ferroelectric LiTaO3 (space group R3c), started as Cc by GGA-PBE -> heat of formation -2.73 eV/atom [experiment: formation enthalpy -1419.2 kJ/mol (hexagonal, 298 K)]
PtAuSi2 (space group P21/m) by SevenNet-l3i5 (machine-learned potential) -> heat of formation -0.31 eV/atom
AuAlI4 (space group R-3m) by LDA -> heat of formation -0.61 eV/atom
BIn2N3 (space group P3m1) by GGA-PBE (remark: doubtful: it includes the strain energy of another functional's geometry) -> heat of formation 0.29 eV/atom